DFT results

Calculations on ZrNbC2 (R-3m) with r2SCAN meta-GGA yield a density of 7.15 g/cm³, an energy above competing phases of -4 meV/atom, a cohesive energy of 7.67 eV/atom and a states at Fermi level of 0.31 per eV per atom.
With r2SCAN meta-GGA, we obtain for Cs$_3$Ca$_2$I$_2$Br$_5$ (No. 139) a magnetic moment of 0.00 μB per atom.
Calculations on CaPdSn2 (Cmcm) with r2SCAN meta-GGA yield a volume of 23.2 Å³ per atom.
Calculations on WC-type CrC with r2SCAN meta-GGA yield a density of 6.49 g/cm³, an energy above competing phases of 89 meV/atom, a cohesive energy of 5.47 eV/atom and a states at Fermi level of 0.30 per eV per atom.
With r2SCAN meta-GGA, we obtain for the (101) facet of BaCu$_4$S$_3$ (barium copper sulfide) (No. 62) a surface energy of 0.47 J/m².
With r²SCAN+rVV10, we obtain for BeCdSn$_2$P$_4$ (beryllium cadmium tin phosphide) (No. 82) a theoretical band gap of 1.17 eV.
With HSE06 hybrid DFT, we obtain for palmierite-type Ba$_3$Nb$_2$O$_8$ (No. 166) a theoretical least direct gap of 6.23 eV, a density of 5.30 g/cm³ and an energy above competing phases of 8 meV/atom.
With PBEsol+DMFT at 600 K with U = 6.1 eV and a fixed double counting, paramagnetic, we obtain for LuFe$_4$Al$_8$ intermetallic (No. 139) (u: 6.1, double counting: fixed, bands: pbesol, kelvin: 600) a paramagnet's gap by DMFT of 0.0 eV, a mass enhancement by DMFT of 2.50, an electronic heat capacity coefficient γ by DMFT, per formula unit of 131.1 mJ/(mol K²), a paramagnet's largest lasting local moment along one axis by DMFT of 0.97 μB and a largest instantaneous local moment along one axis by DMFT of 1.91 μB.
With r²SCAN+rVV10, we obtain for Ag$_2$HgGeSe$_3$S (No. 8) a density of 6.30 g/cm³, an energy above competing phases of 24 meV/atom and a cohesive energy of 3.02 eV/atom.
Calculations on AlGeP (No. 156) with r2SCAN meta-GGA yield a magnetic moment of 0.00 μB per atom.
Calculations on TaVO$_4$ (tantalum vanadium oxide) (No. 109) with HSE06 hybrid DFT yield a magnetic moment of 0.33 μB per atom.
Calculations on Y2O2Te (I4/mmm) with HSE06 hybrid DFT yield a theoretical least direct gap of 3.03 eV.